Computed values

Task: estimate the r²SCAN result for Ni8Ge2Sb [C2/m].
Answer: unscreened plasma energy of the conduction electrons 4.15 eV, unscreened plasma energy (minimum over polarisation directions) 3.68 eV, lowest-energy plasmon 17.76 eV, quasi-static Q_LSPR (−ε_1/ε_2) at 633 nm 0.23, opaque-surface solar absorptance α_sol 40 % and daylight transmission at 10 nm thickness 31 %

Task: estimate the r2SCAN+rVV10 shifted to the HSE06 gap result for Tl2TbHoS4 [P2/m].
Answer: refractive index extrapolated to infinite wavelength 2.58, electronic contribution to the dielectric constant 6.68, real refractive index (589 nm) 2.76, long-wavelength refractive-index anisotropy 0.078, Δn at 589 nm 0.097 and lowest photon energy with direct absorption coefficient α_dir ≥ 1 μm⁻¹ 3.25 eV

Q: What does r2SCAN+rVV10 give for the 119Sn Mössbauer resonance in BaSnSb [P4/nmm]?
A: The Sn Mössbauer isomer shift with respect to CaSnO3 or SnO2 is 2.58 mm/s, the Mössbauer quadrupole splitting of tin is 1.87 mm/s, the Sn-site V_zz is -22.5 ×10²¹ V/m² and the Sn quadrupolar asymmetry parameter η_Q is 0.00.

Task: estimate the r²SCAN result for Sc3MgCu2 [P4/mmm].
Answer: ΔH_f -0.20 eV atom⁻¹